Crystal	Case	Method	Remark	Result
a Si dangling bond (backed by two Si and one O) near the interface of SiO2 on Si0.75Ge0.25(001) strained to Si	0.7 Å into the Si0.75Ge0.25 from interface 2, total charge 0, reaction: Si-H + HF → Si-F + H2	RPBE	one path at one site in one model; an end point may not be fully relaxed; not checked against measurements	initial-state energy relative to the isolated neutral passivated site and gas-phase HF 0.57 eV; saddle-point energy measured from the neutral passivated site and a gas-phase HF molecule at infinite separation 1.77 eV; reaction energy from isolated reactants to isolated products -0.80 eV
interface between SiO2 and Si(001) in model 2	Si dangling bond (backed by three Si, a centre of the Pb family) near the interface, 1.2 Å into the Si from interface 2, total charge 0, reaction: Si-H + HF → Si-F + H2	HSE06	one path at one site in one model; not checked against measurements	initial-state energy relative to the isolated neutral passivated site and gas-phase HF 0.12 eV; reaction energy from isolated reactants to isolated products -0.57 eV
Si4O5N2 on a Si(001) substrate	Si dangling bond (backed by three Si, a model of the Pb1 centre) near the interface, 1.0 Å into the Si from interface 2, total charge 0, reaction: Si-H + HF → Si-F + H2	r2SCAN	one path at one site in one model; not checked against measurements	initial-state energy relative to the isolated neutral passivated site and gas-phase HF 0.27 eV; saddle-point energy measured from the neutral passivated site and a gas-phase HF molecule at infinite separation 1.60 eV; final-state energy relative to the isolated neutral passivated site and gas-phase HF -0.23 eV; reaction energy from isolated reactants to isolated products -0.80 eV